Calculated properties

- CsRbLi<sub>2</sub>I<sub>4</sub> (space group Imm2), (100) biaxial strain, ε = -1%: DSH theoretical E<sub>gap</sub> 6.23 eV
- In<sub>4</sub>S<sub>2</sub>Te<sub>3</sub>Se (space group P1): hybrid DFT (HSE06) atomic volume 33.2 Å³ per atom
- BaAgZn<sub>2</sub>Ga (space group Imm2): hybrid DFT (HSE06) elastic Debye temperature θ<sub>D</sub> 199.3 K
- Y2ZnAlC (space group P4/mmm): DFT-PBEsol atomic volume 18.8 Å³ per atom
- B4N2PAs (space group P3m1), at 12 GPa: DFT-PBEsol theoretical E<sub>gap</sub> 0.00 eV
- KNa<sub>5</sub>O<sub>2</sub>S (space group Cm): DFT-PBEsol atomic volume 21.4 Å³ per atom
- Sc<sub>3</sub>CuNi<sub>2</sub> (space group P4/mmm): MACE-MPA-0 (machine-learned potential) formation energy -0.43 eV atom⁻¹
- MoW<sub>3</sub> (space group Immm), (010) biaxial strain, ε = +1%: EAM (force field) frequency of the lowest Γ-point optical mode (negative values denote imaginary frequencies) 130.6 cm-1
- La<sub>2</sub>Y<sub>2</sub>O<sub>4</sub>TeSe (space group Amm2), (001) biaxial strain, ε = -2%: DFT (r2SCAN) total (electronic + ionic) dielectric constant 22.0
- ZnCd4S2Se3 (space group R3m), +2% biaxial strain in the (0001) plane, other dimensions held: Stillinger-Weber (force field) (remark: without LO-TO splitting) highest-frequency Γ mode without LO–TO splitting 387 cm-1
- In2Al3As2Sb3 (space group R3m): DFT-PBEsol bulk modulus K 54 GPa
- ZrNbAlC (space group P-3m1): MACE-MPA-0 (machine-learned potential) frequency of the lowest Γ-point optical mode (negative values denote imaginary frequencies) 67.87 cm-1